First-principles data

Task: estimate the B3LYP-D4/C-PCM with 12 explicit outer waters result for the [Bi(C2H8N2)(OH)(H2O)4]²⁺ complex in water (pentagonal bipyramidal, singlet, ligand bound by 2 amine N; ligand, in any protonation state: ethylenediamine).
Answer: Bi–N(ligand amine) distance (mean) 2.444 angstrom, average bismuth–hydroxide bond distance 2.197 angstrom, average bismuth–water bond length 2.695 angstrom, total number of HBs donated to the outer solvating waters 11 and count of accepted hydrogen bonds from outer-sphere water 5